Calculated properties

At the HSE level, substitutional Pb on the Bi site in MgBi₂O₆ in #136 (12.5% Pb) shows a calculated widest gap near the Fermi level of 0.953 eV and a calculated gap between filled and empty levels of 0.000 eV. Experiment gives undoped MgBi2O6 (P42/mnm) an optical gap of 1.61 eV (diffuse reflectance).

According to HSE, ordered Cd₀.₆Hg₀.₄Se₀.₂S₀.₈ in #44 has a mean distance from S to its 4 nearest neighbours of 2.563 Å.

According to PET-OMat-S (machine-learned potential), Ag₄Au₅Cu in #10 has an elastic Debye temperature of 159.4 K.

According to GGA-PBEsol, a (11-20) film of MgTi3O6 (about 8 Å thick (on the ordered crystal's own axes), with C for the outermost O) has an ionization potential of 5.02 eV.

At the r²SCAN level, HfPdCu (100) in #107 (8.4 Å film) shows a mean distance to the nearest neighbour of 2.670 Å, a distance between the film's outermost nuclei of 6.616 Å and a shortest distance between two atoms of 2.628 Å.

At the MACE-MPA-0 (machine-learned potential) level, substitutional Ge on the P site (site 4 of 4) in InGa₆P₇ in #1 (1 in 21) shows a substitution energy of 0.92 eV.

At the MS1 level, the (100) surface of SrScSn in P4/nmm (11.9 Å film) shows a density of states within about 0.2 eV of the Fermi level of 1.350 states/eV per atom.

At the r²SCAN level, the (100) surface of Pd5Au4Ag2 in P-1 (9.5 Å film) shows a mean distance to the nearest neighbour of 2.757 Å, a distance between the film's outermost nuclei of 8.902 Å and a shortest distance between two atoms of 2.726 Å.

According to HISS, the neutral O self-interstitial in rubidium hexatitanate in #12 (42-atom cell) has a calculated widest gap near the Fermi level of 5.139 eV and a calculated gap between filled and empty levels of 5.139 eV.

According to PET-OMat-S (machine-learned potential), the (10-11) surface of Pt3Ag2 in R-3m (4.8 Å film) has a surface energy of 1.43 J/m2.

According to HSE, the (001) surface of YPt4Ge in Pmma (6.8 Å film) (remark: doubtful: it includes the strain energy of another functional's geometry) has a surface energy of 1.02 J/m2.

At the MACE-MPA-0 (machine-learned potential) level, Ag₂Cu₇ in #139 shows a shear modulus (Hill average) of 35.32 GPa, a Young's modulus (Hill average) of 96.13 GPa, an elastic constant C11 of 169.1 GPa, an elastic constant C12 of 69.65 GPa, an elastic constant C13 of 108.5 GPa and an elastic constant C33 of 124.6 GPa.

According to HSE, a (110) slab of tin (about 8 Å thick) has a calculated band gap of 0.00 eV.

At the r²SCAN level, substitutional Be on the Si site in dihafnium silicide in #140 (1 in 8) shows a density of states within about 0.4 eV of the Fermi level of 0.559 states/eV per atom.

At the r²SCAN level, TaMn (110) in #221 (6.4 Å film) shows a density of states within about 0.2 eV of the Fermi level of 0.745 states/eV per atom, a spin polarisation near the Fermi level of -37.22 % and a largest spin moment on one atom of 2.749 μB.

At the HSE level, substitutional As on the S site in Cu₂ZnSiS₂Te₂ in #5 (1 in 8) shows a calculated widest gap near the Fermi level of 1.101 eV and a calculated gap between filled and empty levels of 0.000 eV.

According to GGA-PBEsol, ordered Hg₀.₂₅Mg₀.₆₂₅Cd₀.₁₂₅Te in #6 has an electron effective mass of 0.07 m_e.

At the GGA-PBEsol level, La₆NO₅ in #12 shows a bulk modulus of 139 GPa.

At the rVV10 level, the (110) surface of ScCu2Al in Fm-3m (4.3 Å film) shows a work function of 3.87 eV.

At the r²SCAN level, the (10-10) surface of CaPtSn in P-62m (12.7 Å film) shows a mean distance to the nearest neighbour of 2.826 Å, a distance between the film's outermost nuclei of 11.41 Å and a shortest distance between two atoms of 2.683 Å.

At the r²SCAN+rVV10 level, substitutional Ga on the Fe site in LiFeMoO₄Cl in #11 (1 in 4) shows a calculated widest gap near the Fermi level of 1.090 eV and a calculated gap between filled and empty levels of 0.000 eV.

At the HISS level, η-uranium trioxide shows a calculated widest gap near the Fermi level of 4.604 eV and a calculated gap between filled and empty levels of 4.604 eV. Experiment gives UO3 (phase not stated) a band gap of 2.3 eV.

At the DFT-LDA level, NbIr₈ in #139 shows a density of states within about 0.2 eV of the Fermi level of 0.871 states/eV per atom.

At the GGA-PBEsol level, Cd4FeOTe2Se2 in C2 shows a calculated band gap of 0.00 eV.